First-principles data

| formula | space group | method | result |
|---|---|---|---|
| Na₁₆Ba₆N | No. 229 | DFT-r2SCAN | μ_0M_s 0.038 T; Fermi-level spin polarization 32 % |
| FeIrGa | No. 189 | DFT-r2SCAN | μ_0M_s 0.95 T; Fermi-level spin polarization -23 % |
| Li₂PaPuCl₈ | No. 2 | r2SCAN+U | μ_0M_s 0.23 T; Fermi-level spin polarization 100 % |
| CrMnFe | I4mm | DFT-r2SCAN | μ_0M_s 1.08 T; Fermi-level spin polarization -16 % |
| RhPdPt₂ | No. 123 | DFT-r2SCAN | μ_0M_s 0.38 T; Fermi-level spin polarization -23 % |
| Ce6PuO12 | R-3 | r2SCAN+U | μ_0M_s 0.31 T; Fermi-level spin polarization 100 % |
| Rb2K3US6 | C2/m | r2SCAN+rVV10 | μ_0M_s 0.032 T; Fermi-level spin polarization -99 % |
| Y₃InO | No. 1 | r2SCAN+rVV10 | μ_0M_s 0.089 T; Fermi-level spin polarization 40 % |
| La₅Sn₂Si | No. 55 | DFT-r2SCAN | μ_0M_s 0.12 T; Fermi-level spin polarization 34 % |
| NbFeP₂ | No. 62 | DFT-r2SCAN | μ_0M_s 0.38 T; Fermi-level spin polarization -37 % |
| Ta₆CrAl | No. 200 | DFT-r2SCAN | μ_0M_s 0.11 T; Fermi-level spin polarization -36 % |
| MnCoB | No. 51 | DFT-r2SCAN | μ_0M_s 1.65 T; Fermi-level spin polarization 37 % |
| La₃Fe₂C₆ | No. 11 | DFT-r2SCAN | μ_0M_s 0.22 T; Fermi-level spin polarization -59 % |
| BaLa | P4/nmm | DFT-r2SCAN | μ_0M_s 0.012 T; Fermi-level spin polarization -36 % |
| CsRb₂NpF₆ | No. 12 | r2SCAN+U | μ_0M_s 0.19 T |
| Ni15Cu4Ge | P4/mmm | DFT-r2SCAN | μ_0M_s 0.41 T; Fermi-level spin polarization -54 % |
| Cs₂MgU₂S₆ | No. 12 | r2SCAN+rVV10 | μ_0M_s 0.14 T; Fermi-level spin polarization 100 % |
| HfMnGe | No. 189 | DFT-r2SCAN | μ_0M_s 0.66 T; Fermi-level spin polarization -2 % |
| Tl₂MnPa₂S₆ | No. 12 | r2SCAN+rVV10 | μ_0M_s 0.12 T |
| Sc2HfAl3 | Imma | DFT-r2SCAN | μ_0M_s 0.081 T; Fermi-level spin polarization 27 % |
| UPu6O12 | R-3 | r2SCAN+U | μ_0M_s 1.20 T; Fermi-level spin polarization 100 % |
| Hf2CrAl3 | P63/mmc | DFT-r2SCAN | μ_0M_s 0.26 T; Fermi-level spin polarization -3 % |
| Mg₃TiPt₄ | No. 123 | DFT-r2SCAN | μ_0M_s 0.066 T; Fermi-level spin polarization 25 % |
| Cu₃Al₄PaO₁₂ | No. 204 | DFT-r2SCAN | μ_0M_s 0.13 T; Fermi-level spin polarization 100 % |
| MgV₅O₁₂ | No. 1 | r2SCAN+U | μ_0M_s 0.18 T |
| NiInO3 | Pnma | r2SCAN+U | μ_0M_s 0.23 T; Fermi-level spin polarization 100 % |
| Tl₆Mn₃Br₁₄ | No. 1 | r2SCAN+U+rVV10 | μ_0M_s 0.080 T |
| Co₈Pd | No. 139 | DFT-r2SCAN | μ_0M_s 1.75 T; Fermi-level spin polarization -58 % |
| K₂Pu₂Cl₇ | No. 65 | r2SCAN+U | μ_0M_s 0.37 T; Fermi-level spin polarization 100 % |
| UReC₂ | No. 62 | DFT-r2SCAN | μ_0M_s 0.27 T; Fermi-level spin polarization 70 % |
| MnSnS₃ | No. 62 | r2SCAN+rVV10 | μ_0M_s 0.35 T; Fermi-level spin polarization 81 % |
| Ti3Mn2Al3 | Immm | DFT-r2SCAN | μ_0M_s 0.10 T; Fermi-level spin polarization -1 % |